Formula & Case & Theory & Remark & Shortest bond length Ta-Cl [Å] & Longest bond length Ta-Cl [Å] & Shortest bond length Ta-Rh (to the surface) [Å] & Longest bond length Ta-Rh (to the surface) [Å] & Height above the adsorbate-free surface's top heavy atom [Å] \\
\hline
pristine rhodium (111) substrate & Ta atom (in Cl4Ta; bonded to 4 Cl, and to 3 Rh of the surface) of the adsorbed product of the step TaCl5 → TaCl4* + Cl*, θ = 1.01 nm⁻² & r2SCAN+rVV10 & the product may have lower forms & 2.31 & 2.45 & 2.33 & 3.04 & 2.2 \\